DFT results

formula & space group & case & functional & result \\
\hline
Mn-Ga compound MnGa$_{2}$ & P4/mmm, no. 123 & - & WC & D(E) averaged from about 0.2 eV below to about 0.2 eV above E$_{F}$ 0.449 states/eV per atom; average v$_{F}$ 4.206 10⁵ m/s; DOS spin polarization near E$_{F}$ -2.70 %; maximum local spin moment 1.637 μB \\
Ba-Ga-In compound BaGa$_{3}$In & I4mm, no. 107 & - & MS2 & D(E) averaged from about 0.2 eV below to about 0.2 eV above E$_{F}$ 0.317 states/eV per atom \\
Sr$_{3}$Ga$_{2}$As$_{4}$ (strontium gallium arsenide) & C2/m, no. 12 & - & hybrid DFT (HSE06) & D(E) averaged from about 0.2 eV below to about 0.2 eV above E$_{F}$ 0.036 states/eV per atom \\
CaMgLaWO$_{6}$ & Cm, no. 8 & - & DFT (LDA) & D(E) averaged from about 0.2 eV below to about 0.2 eV above E$_{F}$ 0.481 states/eV per atom \\
CaNiAgSi2 & I-4m2 & on the lattice of CaNiCuSi2 & DFT (r2SCAN) & D(E) averaged from about 0.2 eV below to about 0.2 eV above E$_{F}$ 0.468 states/eV per atom \\
Pt-Cu-In compound PtCu$_{2}$In & I$\bar{4}$m2, no. 119 & - & mBEEF & D(E) averaged from about 0.2 eV below to about 0.2 eV above E$_{F}$ 0.313 states/eV per atom; average v$_{F}$ 8.811 10⁵ m/s \\
CaZnSn & P63/mmc & - & optB88-vdW & D(E) averaged from about 0.2 eV below to about 0.2 eV above E$_{F}$ 0.197 states/eV per atom \\
Zr$_{3}$N$_{2}$ (zirconium nitride) & R3m, no. 160 & - & r2SCAN+rVV10 & D(E) averaged from about 0.2 eV below to about 0.2 eV above E$_{F}$ 0.689 states/eV per atom \\